First-principles data

[r2SCAN (relaxing)] Σ9(114) copper bicrystal with oxygen impurities occupying the boundary's interstitial position 1 and its large-volume substitutional position: per-defect segregation energy = -0.593 eV, grain boundary energy = 0.0103 J/m², excess volume = 0.789 Å
[PET-MAD (a learned potential)] a (10-13) grain boundary in Ru, second form, with its tight atom taken out: per-defect segregation energy = -0.918 eV, grain boundary energy = 1.88 J/m², excess volume = 0.442 Å
[PET-MAD (a learned potential)] Σ17(410) grain boundary in Cu with substitutional S at both the loose site and the tight site: per-defect segregation energy = -0.812 eV, excess volume = 1.45 Å
[PET-MAD (a learned potential)] (10-13) ruthenium grain boundary decorated with interstitial carbon in voids 1, 2 and 3: per-defect segregation energy = -0.329 eV, grain boundary energy = -0.0861 J/m², excess volume = 0.679 Å
[r2SCAN (relaxing)] Σ3 twist (110) grain boundary in Mo with S in hole 1 and its roomy atom taken out and its tight atom taken out: per-defect segregation energy = -1.88 eV, excess volume = 1.07 Å, RA product = 1.127 fΩ m²
[PET-MAD (a learned potential)] Σ5(310) Mo grain boundary with C at interstitial sites 1 and 2 (2-fold supercell): per-defect segregation energy = -1.77 eV, grain boundary energy = -0.164 J/m², excess volume = 0.564 Å
[PET-MAD (a learned potential)] Σ5(310) cobalt grain boundary with the atoms at its most open and most crowded sites removed: per-defect segregation energy = -1.67 eV, grain boundary energy = 1.78 J/m², excess volume = 0.0777 Å
[PET-MAD (a learned potential)] (11-21) grain boundary in Ru with S at interstitial site 2 and a vacancy at the expanded site, in a 2-fold supercell: per-defect segregation energy = -1.68 eV, grain boundary energy = 0.259 J/m², excess volume = 0.336 Å
[r2SCAN] a Σ27(115) grain boundary in Cu with its tight atom taken out, in a 3-fold cell: per-defect segregation energy = -0.415 eV, grain boundary energy = 1.05 J/m², excess volume = 0.281 Å, RA product = 0.1155 fΩ m²
[PET-MAD (a learned potential)] Σ3(112) grain boundary in Cu with C at interstitial site 1: per-defect segregation energy = -0.206 eV, grain boundary energy = 0.445 J/m², excess volume = 0.411 Å
[PET-MAD (a learned potential)] Σ3(111) grain boundary in W with P at interstitial site 1: per-defect segregation energy = -2.40 eV, excess volume = 0.788 Å
[PET-MAD (a learned potential)] Mo Σ17(334) GB with a loose-site vacancy: per-defect segregation energy = -2.60 eV, excess volume = 0.191 Å